Computed values

1. an O vacancy in amorphous In-Ga-Zn oxide (In:Ga:Zn = 1:3:6), 154-atom sample no. 4: HSE06 (relaxed in HSE06) + transition-state theory with r2SCAN prefactors (remark: a learned potential made the glass; not checked against measurements; corrected for the glass's own relaxation) defect diffusivity at 100 °C in charge state +2, as log10(D in cm²/s) -16.6, defect diffusivity at 200 °C in charge state +2, as log10(D in cm²/s) -13.4, defect diffusivity at 300 °C in charge state +2, as log10(D in cm²/s) -11.2, defect diffusivity at 400 °C in charge state +2, as log10(D in cm²/s) -9.7
2. H_i in a-InGaZnO4 (quench rate 3 K/ps), 168-atom supercell, sample 1: r2SCAN + transition-state theory (remark: a learned potential made the glass; the activation energy is too high, to judge by measurements; corrected for the glass's own relaxation) defect diffusivity at 100 °C in charge state +1, as log10(D in cm²/s) -18.1, defect diffusivity at 200 °C in charge state +1, as log10(D in cm²/s) -14.4, defect diffusivity at 300 °C in charge state +1, as log10(D in cm²/s) -12.0, defect diffusivity at 400 °C in charge state +1, as log10(D in cm²/s) -10.3